DFT results

1. Hg2TeF5 (Cm), wavelength: 633, thickness: 10: r²SCAN polarization contrast in reflectance at 633 nm 56 points